Simulation summary

r2SCAN + T-matrix and Boltzmann transport run on 3C-SiC, Al atom occupying a C lattice site, charge state +3, 2 unpaired electrons, off-site Al resembling a vacancy-interstitial pair, free-carrier scattering neglected, defect concentration 1 × 10²⁰ cm⁻³ (remark: this method missed its lab check on dopants that give free carriers; the defect's scattering is probably a little low; leaves out scattering by the defect's spin or reorientation; may not be converged in the phonon mesh) finished: relative lowering of the 300 K lattice thermal conductivity = 65 %, 300 K thermal resistivity rise due to defects = 3.6 m K/kW